DFT results

| Compound | Symmetry | System | Theory | Remark | log10 of the vacancy concentration per host atom required to trap 50% of the F at 100 °C | log10 of the vacancy concentration per host atom required to trap 50% of the F at 400 °C | log10 of the vacancy concentration per host atom required to trap 50% of the F at 800 °C |
|---|---|---|---|---|---|---|---|
| trigonal V₂N | P3̄1m | F trapped at a vacancy of N, energetically preferred site on the N sublattice | RPBE on rescaled r2SCAN geometries | not checked against measurements | -16.0 | -9.2 | -6.0 |
| cubic NbC | Fm3̄m | F trapped at a vacancy of C | RPBE on rescaled r2SCAN geometries | not checked against measurements | -50.2 | -27.5 | -16.9 |